Computed values

According to PBEsol+U, BaEu2PtO5 (P-4b2, #117) has an ion-clamped dielectric constant of 5.89, an ε0 − ε∞ of 24.0, an optical refractive index of 2.43, a birefringence of 0.098, a sub-bandgap reflectance of 0.173 and an electronic polarizability volume of 19.0 Å³ per formula unit.